First-principles data

Mn2SSe2, two-dimensional (2D) nanosheet
functional: rVV10
work function φ: 5.38 eV